| crystal | system | functional | remark | result |
|---|---|---|---|---|
| a-Al2O3 (7.2 OH/nm²) | reaction CH3O3S* + H2 → MeSO3H + H* at a full inhibitor layer of methanesulfonic acid (bound by MeSO3H + OH* → CH3SO3* + H2O; 3.6 per nm²), 1.11 nm² surface unit cell, gas-phase pressure of 10 Pa | transition-state theory on rev-vdW-DF2//r²SCAN+rVV10 | r2SCAN+rVV10 missed its lab check on layers' densities and losses; a lower path may exist; one patch of a glass that a learned potential made; the reference surface relaxed to a lower form; the slab has a lower form | Arrhenius activation energy of the reaction from the adsorbed state (250 °C) 2.06 eV; log10 of the rate constant of the reaction from the adsorbed state in s⁻¹ (250 °C) -9.3; log10 of the reverse rate constant in s⁻¹ (250 °C) 8.2; log10 of the reaction probability per collision (250 °C) -22.5 |
| bare Cu(111) | reaction C2H5O* + H2O → EtOH + OH* at a full inhibitor layer of ethanol (bound by EtOH → C2H5O* + ½ H2; 4.7 per nm²), 1.48 nm² cell, gas at 10 Pa | transition-state theory on r²SCAN+rVV10 | this method missed its lab check on layers' densities and losses; includes a rearrangement of the surface | Arrhenius activation energy of the reaction from the adsorbed state (250 °C) 0.32 eV; log10 of the prefactor of the reaction from the adsorbed state in s⁻¹ (250 °C) 13.7; log10 of the rate constant of the reaction from the adsorbed state in s⁻¹ (250 °C) 10.5 |